First-principles data

With rev-vdW-DF2, we obtain for SiH₃SiH₂ adsorbed on a Ni/Si-terminated NiSi(111) slab already carrying 0.6 iPr-dad per nm² (1.54 nm² cell, iPr-dad: 1,4-diisopropyl-1,4-diazabutadiene) (remark: this method missed its lab check on clean surfaces) a formation energy ΔEf with respect to gaseous SiH₄ and H₂ of -1.05 eV.